formula	space group	functional	theoretical band gap [eV]	observed
Ti3CdC2	P-3m1	r2SCAN	0.00	-
CsEuYF7	Cm	HSE06	5.08	-
Cu₂FeGaTe₄	P-4m2, no. 115	HSE06	0.96	-
HfSnF₈	Cmmm, no. 65	HSE06	6.61	-
La₂YCuO₅	P-3m1, no. 164	r2SCAN	2.63	-
ZnCrTiSe3S	Pmm2	r²SCAN+rVV10	0.38	-
Mg₃MnFe₄Mo₄O₁₆	Cm, no. 8	r²SCAN+U	1.08	-
CsCl-type CsI	-	an optimally tuned hybrid with spin-orbit coupling	6.16	band gap 6.4 eV
La3MoO6	C2/m	r2SCAN	0.86	-
Ni2P2O6·10H2O	Cm	HSE06	5.32	-
KCaGd₄YO₅Cl₆	P3, no. 143	HSE06	1.48	-
MgInO2	I4/mmm	r2SCAN	0.76	-
Zr₇B₃	Cmcm, no. 63	r2SCAN	0.00	-
GeW₂O₇	P-1, no. 2	r²SCAN+U+rVV10	1.56	-
wurtzite InSb	-	HSE06	0.37	InSb (sphalerite, F-43m): band gap 0.17 eV (300 K, direct)
Na₂ZrO₃	C2/c, no. 15	HSE06	6.25	-